At the scalar-relativistic r2SCAN level, the Ca–Ta pair (neutral atoms, isolated) (lowest-energy electronic solution found, head-on encounter, energy as E_CM) (remark: not checked against measurements) shows a distance of closest approach (at 300 eV) of 0.839 Å, a distance of closest approach (at 1000 eV) of 0.608 Å and a distance of closest approach (at 3000 eV) of 0.4331 Å. According to scalar-relativistic ωB97M-V, the Cl–Bi pair (neutral atoms, isolated) (lowest-energy electronic solution found, head-on encounter, energy as E_CM) (remark: not checked against measurements) has a distance of closest approach (at 300 eV) of 0.876 Å, a distance of closest approach (at 1000 eV) of 0.629 Å and a distance of closest approach (at 3000 eV) of 0.4376 Å.